Simulation summary

formula & space group & theory & remark & result \\
\hline
Sc$_2$WO$_6$ & No. 150 & a fit to the RPA's screening (on r2SCAN's bands) & - & screening wavenumber 1.42 Å⁻¹ \\
Pd$_{15}$Se$_2$ & No. 51 & r2SCAN & the magnetic order is undecided & magnetic moment 0.21 μB per atom \\